First-principles data

r²SCAN+rVV10 run on P4/nmm ZrSiSe(001)/Fddd TiGe₂(010) interface finished: interfacial work of separation = 0.500 J/m², shortest interatomic distance across the interface = 2.66 Å, work function of ZrSiSe minus that of TiGe₂ = 0.263 eV